## Al8P5Bi3 in Pm
DFT (PBEsol) results
average volume per atom: 24.0 Å³ per atom